Calculated properties

hexafluoroacetylacetone (enol) adsorbed on Mo(110), with half a layer of O in threefold hollows (2×1) (coverage 0.89 × 10¹⁴ cm⁻², molecular state) was studied in r2SCAN+rVV10 (remark: at best metastable, as a reacted form is lower in r2SCAN+rVV10), where its shortest bond length between an C atom of the adsorbate and an Mo atom of the surface equals 2.38 angstrom, its shortest bond length between an O atom of the adsorbate and an Mo atom of the surface equals 2.13 angstrom, its largest C-O bond length change upon adsorption equals 0.148 angstrom, its largest change in C–C bond distance upon adsorption equals 0.118 angstrom and its largest O-H bond length change upon adsorption equals -0.029 angstrom.